Zr3Co2Al5 (P4/mbm, no. 127) / DFT (r2SCAN) (remark: metallic, and in good metals electrons carry most of the heat) / Pugh's ratio B/G 1.51 / longitudinal elastic wave velocity (v_l) 6.89 km s⁻¹ / shear wave velocity 4.09 km s⁻¹ / average elastic wave velocity v_m 4.53 km s⁻¹ / θ_Debye 533 K / theoretical minimum κ_L 1.3 W m⁻¹ K⁻¹
ScHfNb2C4 (R3m) / DFT (r2SCAN) / partial DOS of Sc 3d states at E_F per eV and Sc atom 0.15 / partial DOS of Hf 5d states at E_F per eV and Hf atom 0.10 / partial DOS of Nb 4d states at E_F per eV and Nb atom 0.47 / partial DOS of C 2p states at E_F per eV and C atom 0.21